Computed values

At the HSE06 ΔSCF on r²SCAN geometries level, the metal atom (of those within 4 Å) whose 1s level changes most at an O vacancy (charge +2) in amorphous mixed oxide of indium, gallium and zinc in the atomic proportions 3:1:1 (remark: not checked against measurements; a learned potential made the glass; without the cell's charged background, about 0.2 eV higher per unit of positive charge; some sites aren't minima in HSE06; some sites include a lasting rearrangement of the glass) shows an In 3d BE shift vs. the defect-free film's In mean (average of 10 In sites) of 0.46 eV, a lowest shift in In 3d core-electron binding energy (ΔCEBE) among 10 indium sites, measured from the indium mean in the defect-free film of 0.10 eV, an In 3d binding energy minus its mean over In atoms in the defect-free film, highest of 10 sites where the atom in question is In of 0.88 eV, an In 3d ⟨ΔEb⟩ over the 3 sites with bonds to 4 O (zero at the mean In binding energy of the film without defects) of 0.72 eV and an In 3d ⟨ΔEb⟩ over the 7 sites with bonds to 5 O (zero at the mean In binding energy of the film without defects) of 0.35 eV.
According to r²SCAN+rVV10, Pca2₁ ZrO2 with 3.12% Ca on cation sites, compensated by vacancies on 1.56% of O sites ((001) layer biaxially strained by -1%, one Zr31CaO63 quasirandom cell, no configurational averaging) has a Bader charge of Ca (average) of 1.58 e, a Bader charge of Zr (average) of 2.69 e and a Bader charge of O (average) of -1.35 e.
At the DFT-HSE06 level, the Nb_Si defect in beta-Si3N4 (ground-state configuration in each charge state) (remark: the supercell may bias an open shell's anisotropy; not checked against measurements) shows a hydrostatic strain-induced shift in formation energy for charge state q = 0 at ΔV/V = -1.5% of 252 meV, a hydrostatic strain-induced shift in formation energy for charge state q = 0 at ΔV/V = +1.5% of -250 meV, an E_form(ε_biax = -2%) − E_form(ε_biax = 0), (001) plane, q = 0 of 361 meV, an E_form(ε_biax = +2%) − E_form(ε_biax = 0), (001) plane, q = 0 of -403 meV, a change in defect formation energy at -1% strain under uniaxial stress along [100] for charge state 0, most favorable orientation of 4 meV and a change in defect formation energy at +1% strain under uniaxial stress along [100] for charge state 0, most favorable orientation of -109 meV.
According to r²SCAN+rVV10, Al/Ta co-substituted Pca2₁ HfO2 (Al on 12.5% of cation sites, Ta on 12.5% of cation sites) (all stresses relaxed to zero, one SQS model Hf24Al4Ta4O64, homogeneous (not domain-wall) switching with polar and spacer layers swapped) has a volume per cation site (TS) of 33.69 Å³ and a computed energy band gap (at the transition state) of 4.27 eV.